Computed values

With DFT (LDA), we obtain for La2CoAlO6 (R-3) a hole eff. mass (directional harmonic avg.) of 3.102 m_0.
Calculations on RbTaCl6 (C2/m, #12) with DFT (r2SCAN) (remark: doubtful) yield a hole eff. mass (directional harmonic avg.) of 1.762 m_0.